Calculated properties

[DFT-r2SCAN] Ti2Mn2Rh2GeSi in P-4m2: net magnetic moment μ = 0.00 μ_B/atom
[r²SCAN+rVV10] TlAgThBr6 in P-31c: ΔEf = -1.37 eV per atom
[r²SCAN+rVV10] LaTeBr in Pnma: mean net atomic charge of La from Bader analysis = 1.84 e, mean net atomic charge of Te from Bader analysis = -1.11 e, mean net atomic charge of Br from Bader analysis = -0.73 e
[r²SCAN+rVV10] HfTiSe4 in P2/m: energy above hull (E_hull) = 15 meV/atom, cohesive energy Ec = 5.14 eV per atom, theoretical density = 6.34 g/cm3, SOC-corrected formation energy = -1.409 eV per atom
[DFT-r2SCAN] Cd2OS in I-42d: r2SCAN band gap without spin-orbit coupling = 0.65 eV
[r²SCAN + spin-orbit coupling] K2MnGeTe4 in I-42m: magnetocrystalline anisotropy constant = -0.33 MJ/m³, magnetic anisotropy energy (MAE) = -0.53 meV per magnetic atom
[r²SCAN+rVV10] Bi2CuMnSe5 in Cmc21: shear modulus μ = 14.6 GPa, Young's modulus = 37.2 GPa, lateral contraction ratio ν = 0.27, theoretical density = 7.22 g/cm3, bulk modulus B = 25.7 GPa, universal anisotropy index A^U = 0.45
[DFT-r2SCAN] SrCo2Al9 in P6/mmm: mean Sr Bader volume = 20.6 Å3, mean Co Bader volume = 34.6 Å3, mean Al Bader volume = 13.1 Å3
[DFT-r2SCAN] IrSi64 in R-3m: stiffness coefficient c11 = 188 GPa, stiffness coefficient c12 = 60.9 GPa, stiffness coefficient c13 = 44.1 GPa, stiffness coefficient c33 = 200 GPa, stiffness coefficient c44 = 53.1 GPa, stiffness coefficient c14 = -15.5 GPa
[DFT-r2SCAN] KHgInF6 in P-31c: CBM effective mass = 0.73 m_0
[DFT-r2SCAN] PbZr(PO4)2 in C2/m: cell volume per atom = 14.2 A^3/atom
[DFT-r2SCAN] RbHfTiN3 in Cmcm: cell volume per atom = 14.3 A^3/atom
[DFT-r2SCAN] Ti4BiSb in Cmmm: magnetization = 0.17 T, spin polarization P at the Fermi energy = -18 %
[r²SCAN+rVV10] C14H20N2NaO2P in Cc: stiffness coefficient c11 = 19.0 GPa, stiffness coefficient c12 = 7.7 GPa, stiffness coefficient c13 = 7.9 GPa, stiffness coefficient c22 = 14.7 GPa, stiffness coefficient c23 = 8.1 GPa, stiffness coefficient c33 = 14.3 GPa
[DFT-r2SCAN] CsCl-type LiPd in Pm-3m: shear modulus μ = 31.5 GPa, Young's modulus = 83.8 GPa, lateral contraction ratio ν = 0.33, theoretical density = 7.26 g/cm3, bulk modulus B = 82.1 GPa, universal anisotropy index A^U = 0.90
[DFT-r2SCAN] SrMg2P2 in P-3m1: mean Sr Bader volume = 19.4 Å3, mean Mg Bader volume = 6.6 Å3, mean P Bader volume = 41.8 Å3